We ran r²SCAN on orthorhombic Ag2CrO4 and found that its formation energy is -1.17 eV per atom. In experiments on it, the formation enthalpy is -732 kJ/mol, or -1.08 eV/atom (298 K).